formula; symmetry; functional; result
Rb2Ag2SiS4; C2/c; r2SCAN+rVV10; "hole mass (at 12° from c) 2.3 m_e; hole mass (along b) 5.3 m_e; hole mass (at 12° from the normal to the bc plane) 8.0 m_e"
Ca3GeN3; R-3, #148; r2SCAN; "hole mass (in the ab plane) 3.3 m_e; hole mass (along c) 0.69 m_e"
FePbCa2Cl8; P2/m, #10; r2SCAN+U+rVV10; hole mass (along c) 11 m_e
Li2RbBr2Cl; Cmcm, #63; r2SCAN+rVV10; "hole mass (along c) 1.9 m_e; hole mass (along b) 2.2 m_e; hole mass (along a) 7.7 m_e"
AgSrIO6; P312, #149; r2SCAN; hole mass (in the ab plane) 6.6 m_e
AlScAg2O4; P-3m1, #164; r2SCAN; "hole mass (in the ab plane) 1.0 m_e; hole mass (along c) 1.6 m_e"
Ho(NO3)3; P21/c; r2SCAN+rVV10; "hole mass (along c) 7.3 m_e; hole mass (along b) 13 m_e; hole mass (normal to the bc plane) 32 m_e"
Cd2P2Se6; C2/m, #12; r2SCAN+rVV10; "hole mass (along b) 0.51 m_e; hole mass (at 9° from the normal to the bc plane) 0.59 m_e; hole mass (at 9° from c) 3.3 m_e"
C20H18N8NiS4; P-1, #2; r2SCAN+rVV10; "hole mass (at 8° from c) 3.8 m_e; hole mass (at 9° from a) 39 m_e"
TlBaPSe4; P21/m; r2SCAN+rVV10; "hole mass (along b) 0.31 m_e; hole mass (at 8° from a) 3.3 m_e; hole mass (at 8° from the normal to the ab plane) 9.8 m_e"
ordered TiPtSn0.5Si0.5; Pm, #6; r2SCAN; "hole mass (along b) 0.91 m_e; hole mass (at 11° from the normal to the bc plane) 1.4 m_e; hole mass (at 11° from c) 2.5 m_e"
Bi3Te4O10Cl5; C2/m, #12; r2SCAN+rVV10; hole mass (along b) 0.77 m_e
Gd2P3N7; P-421m, #113; r2SCAN; "hole mass (in the ab plane) 1.9 m_e; hole mass (along c) 1.1 m_e"
ordered RaTe0.5Se0.5; R-3m, #166; r2SCAN+rVV10; "hole mass (in the ab plane) 0.87 m_e; hole mass (along c) 1.2 m_e"
C10H8ClCuN2S; P-1, #2; r2SCAN+rVV10; "hole mass (at 11° from c) 6.4 m_e; hole mass (at 7° from [11−1]) 20 m_e; hole mass (at 10° from [1−10]) 40 m_e"
CaIn2As2; R-3m; r2SCAN+rVV10; "hole mass (in the ab plane) 0.72 m_e; hole mass (along c) 0.048 m_e"